1. InGaZnO₄ (P2/m), vacancy on the O sublattice neighboring a Si-for-Ga substitution (V_O–Si_Ga), with an ordered cation distribution, O site with local environment 1 Ga + 3 In, mean neighbour distance 2.15 Å, net spin moment 1 μB when the charge is +2 and 0 μB when it is +1, in a metastable geometry when it is +1: HISS (remark: one charge is never the lowest (negative U); the pair isn't bound at some charges; such values missed their lab check) PL FWHM (0 K, hole capture, initial charge +1) 0.47 eV